First-principles data

| crystal | symmetry | case | method | remark | result |
|---|---|---|---|---|---|
| WSi2C3 | - | (010) film, about 14 Å thick (on the ordered crystal's own axes), with Ge for the outermost C | DFT-r2SCAN | - | WF 4.6 eV |
| tetragonal W4Mo5 | I4/mmm, no. 139 | - | DFT-PBEsol | - | average DOS within approximately ±0.4 eV of the Fermi level 0.587 states/eV per atom |
| (001) orthorhombic Pt5Pd4 surface | Immm, no. 71 | 11.7 Å thick | PET-MAD-S 1.6 (machine-learned potential) | - | E_surf 1.9 J/m² |
| bcc Mo | - | Ag on a lattice site, 1-in-32 replacement | DFT-r2SCAN | doubtful | substitution energy E_sub 1.9 eV |